{"compound": "Li2SiGeTa2O10", "space_group": "C2", "method": "DFT-PBEsol", "mixing energy relative to LiGeTaO5 and LiSiTaO5 in the C2/c structure [meV atom⁻¹]": 2.732}